First-principles data

Formula; Symmetry; Theory; Result
Cm4VO4Se4; C2/m; r2SCAN; "electric field gradient (EFG) V_zz at vanadium nuclei -5.44 ×10²¹ V/m²; EFG asymmetry parameter η at the V site 0.01; magnitude of C_Q(V) 6.84 MHz; V NQR frequency ν_NQR (highest line) 1.47 MHz"
PdCrSnO₆; P4₂nm; r2SCAN; "number of 5p electrons per tin atom in filled states 0.8; centre of gravity of the occupied Sn 5p states with respect to the top of the valence band -4.87 eV; number of 2p electrons per oxygen atom in filled states 4.9; centre of gravity of the occupied O 2p states with respect to the top of the valence band -3.46 eV"
ScNb₂Mn₃; P4/mmm; r2SCAN; "elastic stiffness C11 128 GPa; elastic stiffness C12 48.0 GPa; elastic stiffness C13 66.0 GPa; elastic stiffness C33 174 GPa; elastic stiffness C44 39.0 GPa; elastic stiffness C66 51.1 GPa"
CaLa₃Au₂; Pmc2₁; r2SCAN; bulk modulus 43 GPa